Calculated properties

At the DD-r2SCAN + one-dimensional multiphonon theory with HSE06 coupling level, Co at the Hf position in monoclinic HfO2 (P2_1/c) (total spin moment of 3 μB in the +2 charge state and 2 μB in the +1 charge state, with a metastable structure in the +2 charge state) (remark: the same atoms are lower as another defect; the spin is unsure; the carrier changes its orbital on the way; the host also self-traps holes; from an extrapolated curve; such values missed their lab check badly, and real capture can be far faster) shows a direct nonradiative multiphonon hole capture cross section at T = 300 K, initial charge state +1 of 2.4e-17 cm².

At the HSE06 + one-dimensional multiphonon theory level, Ru at an interstitial site in wurtzite GaN (P6_3mc) (total magnetic moment 0 μB for q = +2 and 1 μB for q = +1) (remark: one charge is never the lowest (negative U); from an extrapolated curve; other routes probably dominate; such values missed their lab check badly, and real capture can be far faster) shows an electron capture cross-section σ_n at 300 K via direct multiphonon emission, defect charge q = +2 before capture of 1e-14 cm², an electron capture cross-section σ_n at 150 K via direct multiphonon emission, defect charge q = +2 before capture of 1.9e-14 cm², an electron capture cross-section σ_n at 450 K via direct multiphonon emission, defect charge q = +2 before capture of 7.1e-15 cm², a C_n (300 K, direct multiphonon capture, defect charge q = +2 before capture) of 2.7e-07 cm³/s and an E_a of the electron capture cross section around 300 K, defect initially in charge state +2 of -0.02 eV.

At the HSE06 + one-dimensional multiphonon theory level, a pair made of H at an interstitial site and P at the Si position in beta-Si3N4 (total magnetic moment 1 μB for q = -1 and 0 μB for q = -2) (remark: it has rearranged away from the named sites; one charge is never the lowest (negative U); from an extrapolated curve; other routes probably dominate; such values missed their lab check badly, and real capture can be far faster) shows a direct nonradiative multiphonon hole capture cross section at T = 300 K, initial charge state -2 of 1.3e-24 cm², a direct nonradiative multiphonon hole capture cross section at T = 450 K, initial charge state -2 of 6.2e-24 cm², a C_p (300 K, direct multiphonon capture, defect charge q = -2 before capture) of 1.5e-17 cm³/s and a local Arrhenius activation energy of the cross-section for capturing a hole at charge -2, near 300 K of 0.07 eV.

At the HSE06 + one-dimensional multiphonon theory level, interstitial Ti in 4H-SiC (P63mc) (net spin 3 μB at charge +1 and 2 μB at charge 0) (remark: the spin is unsure; from an extrapolated curve; such values missed their lab check badly, and real capture can be far faster) shows an electron capture cross-section σ_n at 300 K via direct multiphonon emission, defect charge q = +1 before capture of 1.3e-14 cm², an electron capture cross-section σ_n at 150 K via direct multiphonon emission, defect charge q = +1 before capture of 2.6e-14 cm², an electron capture cross-section σ_n at 450 K via direct multiphonon emission, defect charge q = +1 before capture of 9.2e-15 cm², a C_n (300 K, direct multiphonon capture, defect charge q = +1 before capture) of 2.6e-07 cm³/s and an E_a of the electron capture cross section around 300 K, defect initially in charge state +1 of -0.02 eV.

According to HISS + one-dimensional multiphonon theory with HSE06 coupling, Os on Ga's site in InGaZnO4 (P2/m) (with its cations ordered, net spin 1 μB at charge +2 and 0 μB at charge +1) (remark: the spin is unsure; other routes probably dominate; such values missed their lab check badly, and real capture can be far faster) has an electron capture cross-section σ_n at 300 K via direct multiphonon emission, defect charge q = +2 before capture of 7.6e-18 cm².